Calculated properties

We ran r²SCAN+rVV10 on the (10-1) surface of C7H14AgF3O3S4Si [P21] (ending in F over 2 H (out of H4F), half a plane of H2C4O2, O, H2F (out of H4F), SF, S, C and 2 H) and found that its γ_surf is 0.15 J/m^2.